Computed values

[ωB97M-V//ωB97X-D3(BJ)] reactant complex of the gas-phase abstraction MoHCp(CO)3 + O → MoCp(CO)3 + OH, S = 1 (remark: not checked against measurements): relative enthalpy ΔH at 298 K (isolated reactants taken as zero) = -121.7 kJ mol⁻¹
[DD-PBE0 on HSE06 geometries] beta-Ga2O3 in C2/m, Al on Ga's site next to Li on Ga's site, charge +1, spin 3/2, on the Ga site with 4 O at a mean 1.84 Å and the Ga site with 6 O at a mean 2.00 Å, about C1 symmetry, nucleus: Al with 6 O at 1.87 to 2.02 Å, part of the defect, 1.94 Å from the atom with the most spin (remark: the ground state is unsure; the isotropic part lacks core polarization): ²⁷Al Fermi contact coupling A_iso = -7.21 MHz, ²⁷Al anisotropic hyperfine constant b (A∥ = a + 2b) = 0.42 MHz
[r2SCAN+rVV10] Al2SbAs in P-4m2, #115, B(As), chemically ordered alloy: net atomic charge of B from Bader analysis, defect charge state 0 = -2.83 e, net atomic charge of B from Bader analysis, defect charge state -2 = -2.95 e
[PBEsol ΔSCF on r2SCAN+rVV10 geometries] Ir(111), with a quarter layer of O in fcc hollows (2×2), Cl atom (in Cl3MoO; bonded to Mo, and to Ir of the surface) of reacted MoOCl4 (split into Cl3MoO (on Ir and O) and Cl (on Ir)), coverage 0.98 per nm² (remark: its lab check passed, but had no case like this; other products may be lower): Cl 2p3/2 binding energy (referenced to the Fermi level, calibrated to one measured line) = 198.22 eV
[rev-vdW-DF2] Na_1 on clean TiN(100) (remark: the same calculation in r2SCAN+rVV10 missed its lab check on metal adatoms; the program warned about an electronic state): atomic adsorption energy with respect to the isolated atom (negative means binding) = -0.770 eV
[RPBE on r2SCAN geometries] iridium monosilicide in Pnma, #62, Li diffusing by the vacancy mechanism, Si-site species + V_Si pair, cell setting with b < a < c (remark: not checked against measurements; activation energies built on it missed their lab check): migration energy along [010] = 0.78 eV, E_m (3D), upper bound = 1.54 eV, highest transition-state energy among the impurity hops, referenced to the ground-state impurity–vacancy complex = 0.15 eV
[HSE06] boron nitride in F-43m, #216, O(N)-C(B), charge +1, spin 1/2, about C3v symmetry, nucleus: N with 4 B at 1.54 to 1.56 Å, 3.72 Å from the atom with the most spin, mean of 3 alike: smallest-magnitude principal value of the ¹⁴N hyperfine tensor = 3.68 MHz, ¹⁴N HFC principal value A_ii (second largest in magnitude) = 3.69 MHz, A(¹⁴N) principal value (largest in magnitude) = 5.08 MHz, core-polarization contribution to the ¹⁴N isotropic hyperfine coupling constant = -0.29 MHz
[r2SCAN] oxygen vacancy in amorphous indium–aluminum oxide (In:Al atomic ratio 2:1) (remark: a learned potential made the glass; not checked against measurements; the RPA puts such levels lower in energy; leaves out sites that trap nothing; some of its traps are shallow in r2SCAN, and may ionise in a larger cell): σ[ε(+2/0)], site-to-site = 0.44 eV, transition energy E(+2/0), standard deviation over sites, after any downhill jump in each charge state = 0.23 eV, σ of the (+2/0) transition level over sites, same site for both charge states = 0.26 eV
[ωB97M-V/C-PCM//B3LYP-D4] the aqueous cleavage of the Si-N bond of SiF3-NHSiF3 (a cluster model of silicon nitride) by water (helped by H3PO4), 3 further explicit waters, etchant at 1 mol/L, associative path (remark: this method missed its lab check): ΔG(INT4) vs. separated reactants (adduct, 25 °C) = -2.8 kJ mol⁻¹, free energy of TS5 with respect to the isolated reactants, Si-O rupture plus H transfer, 25 °C = 30.4 kJ mol⁻¹, relative free energy ΔG of the adduct IM5 at 25 °C (separated reactants taken as zero) = 10.0 kJ mol⁻¹, Gibbs free energy of TS6 (Si-N bond cleavage) relative to the separated reactants at 25 °C = 11.2 kJ mol⁻¹, G_rel of the product complex (25 °C, reference: infinitely separated reactants) = -19.1 kJ mol⁻¹
[r2SCAN on r2SCAN+rVV10 geometries] hydroxylated (0001) surface of α-Al2O3 with a bridging OH density of 15.3 nm⁻², Al atom (in C4H10AlO2; bonded to 2 O, and to 3 O of the surface) of the adsorbed product of the step O-AlMe(OiPr)* + H2O2 → O-Al(OMe)(OiPr)* + H2O (earlier: AlMe2(OiPr) monomer binds at O-H and loses Me as CH4), adsorbate coverage of 0.73 per nm² (remark: the product may have lower forms): Al Bader charge (ground state) = 2.49 e, Bader charge of Al with the core hole (hole charge included) = 2.94 e, ΔN_Bader of the adsorbate (core-hole state minus ground state, overestimates charge transfer) = 0.29
[one-shot HSE06 on r2SCAN+rVV10 orbitals and geometries] substrate-free Hf0.5Zr0.5O2 film with a thickness of 6 cation layers, cut parallel to the (010) plane of the polar Pca21 crystal, polar axis c, Hf and Zr in alternate planes, 2×1 cell, bare, doped with 1 Ti for Hf per 53 Å² cell, dopants in the middle layers (remark: not checked against measurements): solution energy relative to rutile TiO2 and monoclinic HfO2 = 0.132 eV per Ti
[PBE0-D3(BJ)/SMD//B3LYP-D4 with no outer waters] aqueous conversion of [Cu(C5H10NO2S)(H2O)3]⁺ (octahedral, doublet, ligand bound by 1 amine N, 1 carboxyl O and 1 thioether S) to [Cu(C5H10NO2S)(H2O)4]⁺ (octahedral, doublet, ligand bound by 1 amine N and 1 carboxyl O), balanced by liquid water; ligand, in any protonation state: L-methioninate (remark: not checked against measurements): ΔG⦵ at 25 °C = 19.8 kJ mol⁻¹
[PBEsol on r2SCAN geometries] an extra Sn atom in amorphous Zr2Al2O7, charge +2, mean over cells (remark: not checked against measurements; a learned potential made the glass; a lower path may be missing): E_m (10 Å, from lowest-energy site) = 3.89 eV
[ωB97M-V/C-PCM//B3LYP-D4] Si-O bond breaking by acid hydrolysis (H3O⁺, aqueous) in the Si(CH3)(OH)2-OH cluster model of a low-dielectric-constant organosilicate, 1 M etchant, 3 more waters treated explicitly, associative channel (remark: this method missed its lab check; probably too high, as the hydronium must stay beside the bond): overall free-energy barrier ΔG‡ (25 °C, largest climb from the reactants or any earlier minimum) = 74.5 kJ mol⁻¹, lg(k/s⁻¹) per bond from Eyring theory at 25 °C and c(etchant) = 1 mol/L = -0.3
[rev-vdW-DF2] reaction chd* → cyclo[CH2CHCHCHCHCH]* + H* on Rh(111) precovered with 1.9 (MeCp) per nm², 1.57 nm² cell, chd: 1,3-cyclohexadiene (remark: this method missed its lab check on clean surfaces' barriers; the saddle is mainly another motion than the bond's breaking): activation barrier relative to the adsorbed reactant = 0.37 eV
[PBEsol on HSE06 geometries] 3C-carborundum, Mg(Si), 3C polytype, charge +1, spin 3/2, about Td symmetry, nucleus: Mg with 4 C at 2.13 Å, part of the defect, 2.13 Å from the atom with the most spin: ²⁵Mg NQCC = 0.00 MHz, net unpaired spin inside the atomic Voronoi polyhedron = 0.134 electrons